First-principles data

BiMg<sub>2</sub>Br (R3m, #160) was studied in PBE+D3(BJ) (remark: without LO-TO splitting), where its highest-frequency Γ mode without LO–TO splitting equals 266 1/cm.

Within PET-MAD-S 1.6 (machine-learned potential), Pb5STe4 (I4/mmm) (remark: without LO-TO splitting) is found to have a highest-frequency Γ mode without LO–TO splitting of 176 1/cm.